Calculated properties

Formula & Space group & Case & Theory & Remark & Result \\
\hline
amorphous In-Zn mixed oxide with a molar In-to-Zn ratio of 1:3 & - & O atom (neighbours Zn at 1.98 Å (which has 4 O), Zn at 2.02 Å (4 O), In at 2.17 Å (5 O), In at 2.37 Å (6 O)), no defects, quench #6 & DFT-r2SCAN & not checked against measurements; a learned potential made the glass & initial-state O 1s core-level shift (CLS) from the mean O binding energy in the defect-free film 0.44 eV \\
Os2Al3 & I4/mmm & free-standing 0.63 nm diameter [100] nanowire, 7 atoms/cell, cell formula Al4Os3, 300 K, I ∥ wire axis & RPBE on rescaled r2SCAN geometries & not checked against measurements; functionals differ widely on its moments; very sensitive to the Fermi level & ballistic electrical conductance for a chemical potential shift of -0.2 eV 6.52 G₀; ballistic electrical conductance for a chemical potential shift of -0.1 eV 4.46 G₀; ballistic electrical conductance for a chemical potential shift of +0.1 eV 3.67 G₀; ballistic electrical conductance for a chemical potential shift of +0.2 eV 3.51 G₀ \\